crystal, system, theory, remark, mean energy of the majority-spin V d level in the conduction band relative to the VBM [eV], "bottom of the majority-spin V d level in the conduction band, above the valence band edge [eV]", "top of the vanadium d level, majority spin, in the conduction band, above the valence band edge [eV]", filling of the majority-spin V d level in the conduction band [%], V weight of the majority-spin V d level in the conduction band [%]
"InGaZnO4:V (R3m, 11.1% substitution on the Ga site, [V] = 1.4×10²¹ cm⁻³)", "crystal with Ga and Zn in separate layers, periodic array of neutral dopants, at the undoped r2SCAN lattice, site symmetry m, no spin-orbit coupling", LAK on r2SCAN geometries, "not checked against measurements; another form is close in energy, and other methods may prefer it", 3.55, 3.36, 3.62, 0.0, 77